First-principles data

We ran r2SCAN+rVV10 and r2SCAN on Ag3TaTe2Se2 (space group #35) and found that its position of the strongest Raman peak is 182 cm⁻¹, its Raman peak area percent (strongest line) is 21, its scattering efficiency of the strongest Raman line is 1000 ×10⁻⁹ per cm per sr, its combined scattering efficiency of all Raman-active modes is 4900 ×10⁻⁹ per cm per sr and its orientationally averaged clamped-ion permittivity is 5.98.